Computed values

We ran transition-state theory on r2SCAN+rVV10 (no better than guessing on published processes) on the initial uptake of Mo(C6H6)2 after the inhibitor acetic acid (100 Pa; a layer with a one-molecule gap in each cell wherever it stays) on bare (100) face of TiN vs. amorphous Al2O3 with 7.2 OH per nm² (precursor gas at 10 Pa) (remark: this method missed its lab check on sticking probabilities; first steps on ideal surfaces, not a film's selectivity; one patch of a glass that a learned potential made; the slab has a lower form; this approach missed its lab check on selectivity; uptake on Al2O3 is rough; uptake on TiN(100) is rough) and found that its orders of magnitude in uptake-rate ratio, TiN(100) over Al2O3, at 150 °C is -8.5, its orders of magnitude in uptake-rate ratio, TiN(100) over Al2O3, at 250 °C is -6.7 and its orders of magnitude in uptake-rate ratio, TiN(100) over Al2O3, at 350 °C is -5.8.